AlTiNS2 (space group P-3m1)
functional: r²SCAN+rVV10
E_form: -1.52 eV per atom

Y2NbO5 (space group P-1)
functional: r2SCAN
E_form: -3.52 eV per atom

SnMo3SiN5 (space group P-3)
functional: r²SCAN+rVV10
volume per atom: 13.1 A^3/atom

Mn3AlAs3 (space group P3m1)
functional: r²SCAN+rVV10
volume per atom: 21.0 A^3/atom